First-principles data

## RbAg2FeV2O8 [P-3, no. 147], neutral Rb_Ag center, 42-atom cell, chemical potentials of the pure elements
GGA-PBEsol results
remark: not the ground state
ΔE_f: -2.12 eV

## Sc2Ni6B [Fm-3m], Ga substituting for B, 1 in 4
DFT-LDA results
remark: doubtful: the average over energy may be far from the value at the Fermi level itself, and can even change the other way
near-Fermi-level density of states (DOS, window half-width ≈ 0.4 eV): 0.505 states/eV per atom